compound	symmetry	method	remark	alloy formation enthalpy from the P21/m parent compounds RbNaCuP and RbNaCuSb [meV/atom]
Rb2Na2Cu2SbP	Pm	r2SCAN	doubtful: the cell and its end members may not have kept one structure	2.321